First-principles data

| compound | space group | system | method | result | expt. |
|---|---|---|---|---|---|
| Ru2SnPb3O9 | P4/mmm, tetragonal | -2% (100) biaxial strain | GGA-PBEsol | lattice constant c 11.72 Å; density 9.731 g/cm³; mean distance to the nearest neighbour 2.107 Å; shortest distance from Sn to its first shell of neighbours 1.951 Å; longest distance from Sn to its first shell of neighbours 2.032 Å; strain normal to the (100) plane 1.765 % | - |
| ilmenite SnCdO3 | R-3, rhombohedral | +2% (10-10) biaxial strain | GGA-PBEsol | lattice constant c 15.29 Å; density 6.946 g/cm³; mean distance to the nearest neighbour 2.101 Å; shortest distance from O to its first shell of neighbours 2.062 Å; longest distance from O to its first shell of neighbours 2.264 Å; strain normal to the (10-10) plane -1.774 % | unstrained SnCdO3 (ilmenite, R-3): a = 5.454, c = 14.968 Å; unstrained SnCdO3 (perovskite type, Pnma): density = 7.615 g/cm³ (X-ray cell volume) |